monoclinic ordered Ge$_{0.5}$Sn$_{0.5}$O$_2$(001) surface [P2$_1$/c], 10.3 Å film by HSE06@PBE -> calculated electronic band gap 2.68 eV
monoclinic ScInGaAl$_2$N$_5$ [Cm] by r2SCAN (remark: doubtful: it includes the strain energy of another functional's geometry) -> enthalpy of mixing ΔH$_{mix}$ from the Imm2 end members In$_2$GaAl$_2$N$_5$ and Sc$_2$GaAl$_2$N$_5$ -4.322 meV/atom
rhombohedral VS$_2$ [R-3m] by PBE+D3(BJ) -> electronic density of states near the Fermi level (within about 0.2 eV) 0.704 states/eV per atom, avg. Fermi velocity v$_F$ 3.249 10⁵ m/s
monoclinic MoW$_2$S$_6$ [Cm], nanosheet, 2 layers by SCAN -> directional harmonic mean hole mass ⟨1/m$_h$*⟩⁻¹ 1.176 mₑ
beta-PbO [Pbcm], nanosheet, 1 layer by LDA (remark: doubtful: it includes the strain energy of another functional's geometry) -> formation enthalpy -1.28 eV/atom
MoRu [P-6m2] by PBE -> cell length a 2.767 Å, unit cell dimension c 4.445 Å
hexagonal-diamond Ge(10-10) surface, 3.5 Å film, hydrogen-capped by PBE -> valence band maximum below the vacuum level 4.71 eV
orthorhombic ordered Ga$_{0.2}$Al$_{0.8}$As(100) surface [Imm2], 8.1 Å film by RPBE (remark: doubtful: it includes the strain energy of another functional's geometry) -> surface energy 0.61 J/m²
cubic SrCaOsH$_6$(110) surface [F-43m], 7.8 Å film by PW91 (remark: doubtful: it includes the strain energy of another functional's geometry) -> surface energy 0.76 J/m²
orthorhombic ordered W$_{0.5}$Mo$_{0.5}$(001) surface [Imma], 4.5 Å film by EAM (force field) -> surface energy 2.38 J/m²
trigonal ZnGeN$_2$ [P3m1], C substituting for N (next to 1 Ge and 3 Zn), 1 in 18 by r2SCAN+rVV10 -> net spin magnetisation per cell 0.926 μB, largest single-site spin moment (m$_{max}$) 0.215 μB
orthorhombic TiVW$_2$O$_{10}$ [Pmm2] by SevenNet-l3i5 (machine-learned potential) -> mean atomic volume 12.3 Å³ per atom
rhombohedral ordered Ga$_{0.5}$Al$_{0.5}$P [R3m], neutral Al-on-P antisite (next to 3 Ga and 1 P), 28-atom cell, from the pure elements by PBE (remark: doubtful) -> formation energy 1.93 eV
rhombohedral ordered In$_{0.5}$Ga$_{1.5}$O$_3$ [R3], Sc substituting for In, 1 in 4 by AM05 (remark: doubtful: it includes the strain energy of another functional's geometry) -> ΔE$_{sub}$ -5.07 eV
SrMg2Sb2 [P-3m1], Al substituting for Mg, 1 in 12 by PBEsol -> ΔE$_{sub}$ 1.41 eV
triclinic GeSi$_5$ [P-1], neutral vacant Ge site, 24-atom cell, Si-rich by PBE (remark: doubtful: the cell, or its vacuum, may be too small for this result) -> formation energy 2.82 eV
LuN [Fm-3m] by WC (remark: doubtful) -> shear modulus (VRH average) 145.6 GPa, polycrystalline Young's modulus (Hill) 339.7 GPa, single-crystal elastic constant C11 370.1 GPa, single-crystal elastic constant C12 69.36 GPa, single-crystal elastic constant C44 142.5 GPa, Poisson's ratio (Voigt–Reuss–Hill average) 0.166
cubic Al$_4$As$_3$N [Pm-3m] by vdW-DF-cx (remark: doubtful) -> electronic density of states near the Fermi level (within about 0.4 eV) 0.298 states/eV per atom
orthorhombic SrPbHfTiO$_6$ [Pmmm] by MACE-MPA-0 (machine-learned potential) -> mean atomic volume 13.3 Å³ per atom
monoclinic RuCoGeSi [P2$_1$] by PBEsol -> cell length a 4.628 Å, lattice constant b 4.612 Å, unit cell dimension c 4.690 Å, theoretical density 8.649 g/cm3, average nearest-neighbour interatomic distance 2.357 Å, β (conventional cell) 90.37 degrees
cubic LuReNiAl(110) surface [F-43m], 6.7 Å film by PBE+rVV10L -> electronic density of states near the Fermi level (within about 0.2 eV) 0.993 states/eV per atom
orthorhombic MnTe [Cmc2$_1$], neutral N in an interstitial position, 32-atom cell by PBEsol -> net spin magnetisation per cell 1 μB, largest single-site spin moment (m$_{max}$) 4.060 μB
In2TeSe [Cm] by PBE+D3(BJ) -> mean atomic volume 32.4 Å³ per atom
monoclinic TiVGe$_2$Si$_2$(100) surface [C2], 6.3 Å film by SevenNet-0 (machine-learned potential) -> surface energy 1.23 J/m²